Crystal	Space group	System	Theory	Result
ordered Ga0.75Al0.25P	I-42m, tetragonal	Ga-site Cr (CrGa)	r2SCAN, against HSE06's band edges	donor transition level below the conduction band minimum 1.70 eV; acceptor level above the VBM 1.33 eV; depth of the deepest CTL from the closest band edge 0.96 eV
Ga24HfSi5O48	P2/m	-	r2SCANh	calculated electronic band gap 4.4 eV
Li4CrO5	C2/c	-	hybrid DFT (HSE06)	calculated smallest direct band-gap energy Eg,dir 2.62 eV
In2ZnCu2S5	Cm, monoclinic	-	r2SCAN+rVV10	ΔEf -0.7 eV per atom
LaFeRhSi2	P4/nmm	-	DFT (r2SCAN)	magnetic moment 0.0 μ_B/atom
Heusler AlTiCo2	Fm-3m, cubic	(331)-oriented surface	DFT (r2SCAN)	E_vac − EF 4.0 eV
schafarzikite-type zinc antimonite	-	(110)-oriented surface	HSE06, as a correction to r2SCAN	electron affinity (EA) from the HSE06 hybrid functional 3.68 eV; HSE06 ionization potential 7.30 eV
Hf4C3O	Cmmm, orthorhombic	-	DFT (r2SCAN)	mean atomic volume 12 Å³ per atom